Computed values

r2SCAN molecular dynamics run on AlAs (No. 216), primary As recoil, bonded to 4 Al, 144-atom cell at 0 K, kicked about 3° off [111], 68° from pointing at a bonded neighbour, on a line that passes 2.1 Å from the Al atom 4.2 Å ahead finished: greatest kinetic energy of any other atom (after a recoil of 15.7 eV) = 1.9 eV, greatest kinetic energy of any other atom (after a recoil of 17.2 eV) = 0.6 eV